DFT results

## Mo(110), with half a layer of O in threefold hollows (2×1), reaction Ru(EtCp)2 → C14H17Ru* + H* (by C-H scission, on the surface's metal atoms; Ru(EtCp)2 = bis(ethylcyclopentadienyl)ruthenium) at a full inhibitor layer of (dimethylamino)trimethylsilane (bound by SiMe3(NMe2) → SiC3H9* + C2H6N*; 1.1 per nm²), 1.82 nm² cell
r²SCAN+rVV10 results
remark: an unconfirmed saddle; the inhibitors move aside, over an unknown barrier
transition-state C–H distance (reacting atoms): 1.59 Å
transition-state H–Mo distance (reacting atoms): 1.84 Å
transition-state C–Mo distance (reacting atoms): 2.27 Å

## clean Cu(111) surface, reaction Ru(EtCp)2 → C14H17Ru* + H* (by C-H scission; Ru(EtCp)2 = bis(ethylcyclopentadienyl)ruthenium) at a full inhibitor layer of (dimethylamino)dimethyl(octyl)silane (bound by SiMe2(nOct)(NMe2) → SiC12H28N* + ½ H2; 1.3 per nm²), less one molecule per cell,, 1.48 nm² cell
r²SCAN+rVV10 results
transition-state C–H distance (reacting atoms): 1.51 Å
transition-state H–Cu distance (reacting atoms): 1.54 Å
transition-state C–Cu distance (reacting atoms): 2.12 Å

## bare W(110), reaction Mo(C6H6)2 → C12H11Mo* + H* (by C-H scission) at a full inhibitor layer of aniline (bound by aniline → C6H6N* + ½ H2; 2.7 per nm²), 1.48 nm² cell
r²SCAN+rVV10 results
remark: the inhibitors move aside, over an unknown barrier
transition-state C–H distance (reacting atoms): 1.53 Å
transition-state H–W distance (reacting atoms): 3.16 Å
transition-state C–W distance (reacting atoms): 2.27 Å

## bare Ru(0001), reaction Ru(EtCp)2 → C14H17Ru* + H* (by C-H scission; Ru(EtCp)2 = bis(ethylcyclopentadienyl)ruthenium) at a full inhibitor layer of benzoic acid (bound by PhCOOH → C7H5O2* + ½ H2; 1.9 per nm²), 1.57 nm² cell
r²SCAN+rVV10 results
remark: the inhibitors move aside, over an unknown barrier
transition-state C–H distance (reacting atoms): 1.61 Å
transition-state H–Ru distance (reacting atoms): 1.68 Å
transition-state C–Ru distance (reacting atoms): 2.22 Å

## clean (100) surface of TiN, reaction Ru(EtCp)2 → C14H17Ru* + H* (by C-H scission, on the surface's metal atoms; Ru(EtCp)2 = bis(ethylcyclopentadienyl)ruthenium) at a full inhibitor layer of diethyl disulfide (bound by Et2S2 → 2 C2H5S*; 2.8 per nm²), less one molecule per cell,, 1.78 nm² cell
r²SCAN+rVV10 results
transition-state C–H distance (reacting atoms): 1.76 Å
transition-state H–Ti distance (reacting atoms): 1.99 Å
transition-state C–Ti distance (reacting atoms): 2.21 Å